Computed values

r2SCAN+rVV10 run on C7H7CoNO6 (C2/c) finished: rms vibrational amplitude of nitrogen along a single axis at T = 0 K = 0.059 Å, rms vibrational amplitude of hydrogen along a single axis at T = 0 K = 0.134 Å, rms vibrational amplitude of cobalt along a single axis at T = 0 K = 0.046 Å, rms vibrational amplitude of carbon along a single axis at T = 0 K = 0.060 Å, rms vibrational amplitude of oxygen along a single axis at T = 0 K = 0.071 Å